Computed values

HSE06 on r2SCAN geometries gives heavily doped AlAs (F-43m) with 3.12% substitution of Al by Si ([Si] = 6.8×10²⁰ cm⁻³) (neutral dopants arranged periodically, fixed undoped r2SCAN cell, without spin-orbit interaction) (remark: not checked against measurements) a number of free electrons per dopant of 1 and a theoretical band gap of the undoped host of 2.086 eV. HSE06 on r2SCAN geometries predicts that heavily doped InSb (F-43m) with 3.12% substitution of In by Sn ([Sn] = 4.5×10²⁰ cm⁻³) (non-SOC calculation, ordered array of charge-neutral dopants, undoped r2SCAN+rVV10 cell parameters) (remark: not checked against measurements) has a number of free electrons per dopant of 1 and a theoretical band gap of the undoped host of 0.317 eV. TASK on r2SCAN geometries predicts that CdTe (F-43m) with Al on 6.25% of the Cd sites (9.0×10²⁰ cm⁻³) (periodic array of neutral dopants, at the undoped r2SCAN+rVV10 lattice, no spin-orbit coupling) (remark: not checked against measurements) has a number of free electrons per dopant of 1. TASK on r2SCAN geometries predicts that ZnSe (F-43m) with Cl on 6.25% of the Se sites (1.4×10²¹ cm⁻³) (periodic array of neutral dopants, at the undoped r2SCAN lattice, no spin-orbit coupling) (remark: not checked against measurements) has a number of free electrons per dopant of 1. HSE06 on r2SCAN geometries predicts that heavily doped BP (F-43m) with 1.56% substitution of P by Te ([Te] = 6.7×10²⁰ cm⁻³) (neutral dopants arranged periodically, fixed undoped r2SCAN cell, without spin-orbit interaction) (remark: not checked against measurements) has a number of free electrons per dopant of 1 and a theoretical band gap of the undoped host of 1.963 eV. TASK on r2SCAN geometries gives rutile GeO2 (P42/mnm) doped with Sb on 2.08% of the Ge sites (7.5×10²⁰ cm⁻³) (neutral dopants arranged periodically, fixed undoped r2SCAN cell, without spin-orbit interaction) (remark: not checked against measurements) a number of free electrons per dopant of 1. r2SCAN gives InGaZnO4:Lu (R3m, 11.1% substitution on the Zn site, [Lu] = 1.4×10²¹ cm⁻³) (layered Ga/Zn ordering, periodically repeated neutral impurities, r2SCAN lattice of the pure host crystal, spin-orbit coupling not included) (remark: not checked against measurements) a number of free electrons per dopant of 1. TASK on r2SCAN geometries predicts that AlP (F-43m) with S on 3.12% of the P sites (7.6×10²⁰ cm⁻³) (periodic array of neutral dopants, at the undoped r2SCAN lattice, no spin-orbit coupling) (remark: not checked against measurements) has a number of free electrons per dopant of 1. LAK on r2SCAN geometries predicts that P6_3mc ZnO with a substitutional Mo_Zn concentration of 5.9×10²⁰ cm⁻³ (1.39% of Zn sites) (neutral dopant in a 3m configuration, repeated periodically, cell clamped at the dopant-free r2SCAN lattice, SO coupling ignored) (remark: not checked against measurements; one dopant per cell can't show mixed charge states) has a number of free electrons per dopant of 2. r2SCAN on r2SCAN+rVV10 geometries gives 2H-MoSe2 (P63/mmc) substitutionally doped with chlorine to 6.7×10²⁰ cm⁻³ (2.08% of the selenium sites) (bulk layered crystal, periodic neutral dopants, undoped r2SCAN+rVV10 lattice, site symmetry 3m, no SOC) (remark: not checked against measurements; another form is close in energy, and other methods may prefer it; one dopant per cell can't show mixed charge states) a number of free electrons per dopant of 1. HSE06 on r2SCAN geometries predicts that InGaZnO4 (R3m) with Ta on 11.1% of the Zn sites (1.4×10²¹ cm⁻³) (crystal with Ga and Zn in separate layers, periodic array of neutral dopants, at the undoped r2SCAN lattice, site symmetry m, no spin-orbit coupling) (remark: not checked against measurements; another form is close in energy, and other methods may prefer it; one dopant per cell can't show mixed charge states) has a number of free electrons per dopant of 2. LAK on r2SCAN geometries predicts that Se-doped GaAlAs2 (P-4m2, 1.4×10²¹ cm⁻³, 6.25% of As sites substituted) (long-range-ordered alloy, regularly spaced neutral dopants, constrained to the pristine r2SCAN cell, no SO coupling) (remark: not checked against measurements) has a number of free electrons per dopant of 1.